formula, space group, case, method, remark, result, measured
gallium(010) slab, Cmce, t_film = 11.7 Å, PET-MAD-S 1.6 (machine-learned potential), -, γ_surf 1.02 J/m^2, Ga (Cmce): mean surface energy 0.767 J/m² (283 to 293 K)
lithium tetrachlorogallate, C2/m, "sheet, 2-layer", PET-OMAD-S+D3(BJ) (machine-learned potential), -, cleaving energy 0.29 J/m^2, -
C1 In2 N1 Sc6, Fm-3m, "Pb_In defect, on 1 of 8 sublattice sites", DFT (LDA), -, electronic density of states near the Fermi level (within about 0.4 eV) 0.380 states/eV per atom, -
As2 Br6 In3 Y1, Fmmm, -, DFT-PBEsol, -, mean nearest-neighbour (NN) distance of indium for a coordination number of 6 2.810 angstrom, -
wurtzite aluminum nitride(10-10) slab, P6₃mc, t_film = 8.1 Å, TPSS, -, VBM depth below vacuum 5.62 eV, "AlN (P63mc): ionisation energy 9.5 eV (air-exposed epitaxial film, unchanged after sputter and anneal, synchrotron ARUPS)"
MoAsI, R3m, -, DFT (LDA), doubtful: it includes the strain energy of another functional's geometry, heat of formation -0.15 eV per atom, -
AgCuIn4, I422, "(100) surface, 10.2 Å film", DFT-r2SCAN, -, calculated band gap Eg 0.00 eV, -
S1 Se1 Zn2(11-20) slab, R3m, t_film = 5.9 Å, WC, -, electron affinity χ 3.76 eV, -
Hf1 O3 Te1 Zr1, -, "Va_O[0] defect (site 3 of 3) in a sheet, 24 atoms per supercell", WC, doubtful, electron affinity χ 4.16 eV, -
Ag3 Li1, P6₃/mmc, "Cu_Li defect, Cu doping level: 16.7%", DFT-PBE, doubtful, electronic density of states near the Fermi level (within about 0.4 eV) 0.255 states/eV per atom, -
zinc-blende indium bismuthide, -, -, DFT-PBE, -, unit-cell parameter a 6.857 angstrom; mass density 6.670 g/cc; mean nearest-neighbour (NN) spacing 2.969 angstrom; minimum distance between any two atoms 2.969 angstrom, -
titanium monosilicide(100) slab, Cmmm, t_film = 7.2 Å, DFT-r2SCAN, -, electronic density of states near the Fermi level (within about 0.2 eV) 0.598 states/eV per atom, -
C4 V1 Zr3, Pm-3m, "Mo_V defect, on 1 of 4 sublattice sites", DFT-PBEsol, -, electronic density of states near the Fermi level (within about 0.4 eV) 0.378 states/eV per atom, -
Cu3Au-type PtNi₃(111) slab, -, t_film = 6.3 Å, DFT-r2SCAN, doubtful, electronic density of states near the Fermi level (within about 0.2 eV) 0.924 states/eV per atom, -
As2 Ga1 In4 Sb3(010) slab, Cm, t_film = 8.9 Å, DFT-r2SCAN, -, γ_surf 0.44 J/m^2, -
As1 Ga1 P1 Tl1(11-20) slab, R3m, t_film = 6.2 Å, DFT-PBEsol, -, mean nearest-neighbour (NN) spacing 2.421 angstrom; distance between the top and bottom atomic planes of the slab 4.708 angstrom; minimum distance between any two atoms 2.311 angstrom, -
GeSiN2O, P1, "neutral N vacancy (next to 2 Ge and 1 Si), 30-atom cell", DFT-r2SCAN, -, average nearest-neighbor outward relaxation at the defect site -0.106 angstrom; displacement d_max of the most displaced host atom 0.319 angstrom, -
Al2 As3 Ga1, -, "(100) film, film thickness ~8 Å, {110}-oriented with respect to the parent cubic axes, Sb in place of the outermost As", DFT-PBEsol, -, VBM depth below vacuum 4.55 eV, -
alpha-cristobalite silica, P4₁2₁2, "B_Si defect, on 1 of 8 sublattice sites", DFT-PBE, -, total spin moment ms of the cell 1 μ_B; highest spin moment of any atom 0.241 μ_B, -
S3 Se1 Sn1 Ti1, P3m1, "Se_Sn[0] defect, relative to the pure elements, supercell of 24 atoms", PBE+D3(BJ), -, E_form 2.00 eV, -
C2 Ge1 Si1(100) slab, P-4m2, 11.0 Å thick hydrogen-passivated film, SCAN, -, electron affinity χ 2.65 eV, -
C1 In2 O1(11-20) slab, R3m, t_film = 5.5 Å, SevenNet-l3i5 (machine-learned potential), -, γ_surf 1.01 J/m^2, -
Ge1 Pt2 Si1, -, "(100) film, ~7 Å slab cut parallel to the {110} planes of the tetragonal parent structure", PW91, -, electronic density of states near the Fermi level (within about 0.2 eV) 0.261 states/eV per atom, -
Al1 As1 In2 Sb2, P3m1, -, PET-OMAD-S (machine-learned potential), -, volume 30.6 Å^3/atom, -
Ge1 Si1 W1(100) slab, I4mm, t_film = 6.5 Å, optB88-vdW, doubtful: it includes the strain energy of another functional's geometry, γ_surf 2.25 J/m^2, -
iron monoaluminide, Pm-3m, "Va_Al[0] defect, 32 atoms per supercell", DFT-PBE, -, average nearest-neighbor outward relaxation at the defect site -0.212 angstrom; displacement d_max of the most displaced host atom 0.212 angstrom, -
B3 C2 Hf2 Nb4, C2, -, DFT (LDA), doubtful: it includes the strain energy of another functional's geometry, heat of formation -0.62 eV per atom, -
Ga3As2Sb, Cc, "(010) surface, 7.1 Å film", DFT-PBEsol, -, mean nearest-neighbour (NN) spacing 2.459 angstrom; distance between the top and bottom atomic planes of the slab 5.638 angstrom; minimum distance between any two atoms 2.397 angstrom, -
In1 Pt1 Sn1(010) slab, Pmmn, t_film = 4.5 Å, DFT-PBEsol, -, vacuum work function 4.43 eV, -
S2 Se2 Sn1 Ti1, Cm, -, rev-vdW-DF2, -, electronic density of states near the Fermi level (within about 0.2 eV) 0.240 states/eV per atom, -
KAuF4, I4/mcm, "Se substituting for F, 1 in 16", revPBE, doubtful: it includes the strain energy of another functional's geometry, substitution energy E_sub 3.39 eV, -
Co1 O1 Pt1 Se1, R3m, -, CHGNet 0.3.0 (machine-learned potential), -, volume 14.8 Å^3/atom, -